Computed values

[PBEsol+D3] rhombohedral GaAl₄P₂As₃ [R3m]: average electron effective mass = 0.33 m_0
[r2SCAN meta-GGA] cubic BiTlF₆ [Fm3̄m], -2.4% uniaxial deformation along [001]: average electron effective mass = 0.43 m_0
[DFT (PBEsol)] 36H-SiC [P3m1], +1.5% uniaxial strain along [0001]: average electron effective mass = 0.52 m_0 [experiment: unstrained SiC (α, wurtzite, P63mc): electron mass = 0.6 m_e]
[rVV10] monoclinic C₂₀H₈S₂ [P2₁/c], pressurized to 2 GPa: average electron effective mass = 5.61 m_0
[r²SCAN+D3(BJ)] monoclinic C₂N₂O₆S₂ [C2/c], pressurized to 6 GPa: average electron effective mass = 2.74 m_0
[LAK] hexagonal KSrGeO₃F [P6̄m2]: average electron effective mass = 0.52 m_0
[DFT-LDA] orthorhombic CSe₂ [Pbcn], pressurized to 6 GPa: average electron effective mass = 0.59 m_0
[r²SCAN+D3(BJ)] C18H14N2S4 [P21/c], -0.5% biaxial strain in the (100) plane (remark: doubtful): average electron effective mass = 2.90 m_0
[r2SCAN meta-GGA] rhombohedral Cd₂AlBiO₆ [R3]: average electron effective mass = 0.19 m_0
[r2SCAN meta-GGA] monoclinic SrMg₄O₅ [C2/m]: average electron effective mass = 0.39 m_0
[r2SCAN meta-GGA] Ti2GeSiO8 [I-4], on the lattice of Hf2GeSiO8 (remark: doubtful): average electron effective mass = 2.95 m_0
[r2SCAN meta-GGA] monoclinic SrPbZr₃O₈ [Cm] (remark: doubtful): average electron effective mass = 1.80 m_0
[DFT (PBEsol)] monoclinic Ca₂CdO₃ [C2/c]: average electron effective mass = 0.31 m_0
[AK13] monoclinic Li₂SiSe₃ [Cc] (remark: doubtful): average electron effective mass = 2.33 m_0
[DFT (PBEsol)] cubic Cs₃SO₄H [P4̄3m], uniaxially strained by +2% along [111], zero transverse strain: average electron effective mass = 0.52 m_0
[r2SCAN meta-GGA] rhombohedral Cu₃AuS₂ [R32], +4.5% uniaxial deformation along [0001]: average electron effective mass = 0.60 m_0
[AM05] monoclinic KCdFBrCl [Cm]: average electron effective mass = 0.44 m_0
[HSE06 hybrid DFT] Na3AlF6 [I4/mmm]: average electron effective mass = 0.63 m_0
[r2SCAN meta-GGA] trigonal CsPO₂ [P3₁21]: average electron effective mass = 4.09 m_0
[rVV10] triclinic C₁₆H₁₆N₂Se₄ [P1̄], using the C₁₆H₁₆N₂S₄ cell parameters: average electron effective mass = 1.33 m_0
[HISS] C6H10S2 [P21/c]: average electron effective mass = 0.80 m_0
[r2SCAN meta-GGA] rhombohedral BaB₂PbO₆ [R3̄]: average electron effective mass = 0.86 m_0
[r²SCAN+rVV10] orthorhombic Mn₄P₂O₉ [Pnma]: average electron effective mass = 0.50 m_0
[mTASK] wolframite-type MgWO4 [P2/c], +0.5% biaxial strain in the (001) plane: average electron effective mass = 2.57 m_0